With r2SCAN on r2SCAN+rVV10 geometries, we obtain for a free-standing (111) film of 6 cation layers cut from monoclinic (P21/c) Hf0.5Zr0.5O2 (Hf and Zr in alternate planes, bare, doped with 1 Si for Hf per 49 Å² cell, dopants in the outermost cation layer) (remark: the same calculation in r2SCAN+rVV10 missed its lab check; includes a lasting rearrangement of the host) an energy of segregation from the middle of the slab (negative if exothermic) of -1.817 eV per Si.